| compound | system | functional | remark | initial-state O 1s binding-energy shift from the perfect crystal (one atom 0.7 Å from the defect's centre) [eV] | initial-state O 1s binding-energy shift from the perfect crystal (one atom 2.3 Å from the defect's centre) [eV] | initial-state O 1s binding-energy shift from the perfect crystal (one atom 2.4 Å from the defect's centre) [eV] | initial-state O 1s binding-energy shift from the perfect crystal (one atom 2.5 Å from the defect's centre) [eV] | initial-state O 1s binding-energy shift from the perfect crystal (one atom 3.0 Å from the defect's centre, the 3rd highest in value of 3 sorts there) [eV] | initial-state O 1s binding-energy shift from the perfect crystal (one atom 3.0 Å from the defect's centre, the 2nd highest in value of 3 sorts there) [eV] |
|---|---|---|---|---|---|---|---|---|---|
| baddeleyite-type hafnia | (Y$_\text{Hf}$ + Ti$_\text{Hf}$) complex, charge state -1 | DFT-r2SCAN | such values missed their lab check | 0.10 | 0.02 | 0.09 | -0.38 | -0.58 | -0.44 |